Formula, Functional, Shortest bond from adsorbate Pt to surface Pt [Å], Longest Pt-C bond length within the adsorbate [Å], Longest C-C bond length within the adsorbate [Å]
PtCp adsorbed on Pt(111), rev-vdW-DF2, 2.58, 2.26, 1.44